| Formula | Space group | Case | Method | avg. NN distance rNN [angstrom] | Minimum distance from Hf to its nearest neighbors [angstrom] | Longest Hf bond length in the first coordination shell [angstrom] |
|---|---|---|---|---|---|---|
| Rb4HfSe4 | I-42m | +2.25% biaxial strain in (001), no Poisson relaxation | DFT-HSE06 | 2.899 | 2.522 | 2.522 |